Computed values

compound	system	method	remark	¹⁷O QCC (C_Q) [MHz]
non-crystalline In–Ga–Zn oxide with [In]:[Ga]:[Zn] = 1:4:1	O atom (bonded to 2 Ga and 1 Zn; to 2 Ga without the defect; 3.93 Å from the defect) at an O vacancy with one H 2.5 Å away (charge +1; as H on metal; the missing O was bonded to 3 Ga; the metals nearest to the vacant site are Ga at 1.8 Å, Ga at 2.2 Å, Ga at 2.3 Å, Zn at 2.8 Å and Ga at 3.1 Å)	HSE06 on r2SCAN geometries	such values missed their lab check; a learned potential made the glass	-4.87